1. amorphous SiO2 with 4.1 OH per nm², full inhibitor layer of methanesulfonic acid (bound by MeSO3H + OH* → CH3SO3* + H2O), 1.45 nm² cell, 3.4 molecules per nm²: r2SCAN+rVV10 (remark: one patch of a glass that a learned potential made; the slab has a lower form) diameter of the widest opening once the most weakly held molecule is removed 4.1 Å, fraction of the surface covered by the molecules' van der Waals spheres 0.73, diameter of the widest opening 3.4 Å, mean height of the molecules' top atoms above the surface 2.5 Å